Compound & Space group & System & Method & Result \\
\hline
rocksalt CsBr & - & conduction electrons & r2SCAN + spin-orbit coupling & thermoelectric power at 900 K and a carrier density of 1e+18 cm⁻³ -522 μV K⁻¹; thermoelectric power at 900 K and a carrier density of 1e+19 cm⁻³ -326 μV K⁻¹; thermoelectric power at 900 K and a carrier density of 1e+20 cm⁻³ -156 μV K⁻¹ \\
PbSnTe2 & R-3m & holes & HSE06 + spin-orbit coupling & thermoelectric power at 900 K and a carrier density of 1e+18 cm⁻³ 43 μV K⁻¹; thermoelectric power at 900 K and a carrier density of 1e+19 cm⁻³ 142 μV K⁻¹; thermoelectric power at 900 K and a carrier density of 1e+20 cm⁻³ 232 μV K⁻¹; thermoelectric power at 900 K and a carrier density of 1e+21 cm⁻³ 106 μV K⁻¹ \\
Ga2 O5 Ti1 & C2/c & hole-type charge carriers & r2SCAN + spin-orbit coupling & thermoelectric power at 900 K and a carrier density of 1e+18 cm⁻³ 842 μV K⁻¹; thermoelectric power at 900 K and a carrier density of 1e+19 cm⁻³ 644 μV K⁻¹; thermoelectric power at 900 K and a carrier density of 1e+20 cm⁻³ 446 μV K⁻¹; thermoelectric power at 900 K and a carrier density of 1e+21 cm⁻³ 250 μV K⁻¹ \\
MgZn3S4 & Pm & electrons & r2SCAN + spin-orbit coupling & thermoelectric power at 900 K and a carrier density of 1e+18 cm⁻³ -443 μV K⁻¹; thermoelectric power at 900 K and a carrier density of 1e+19 cm⁻³ -250 μV K⁻¹; thermoelectric power at 900 K and a carrier density of 1e+20 cm⁻³ -94 μV K⁻¹ \\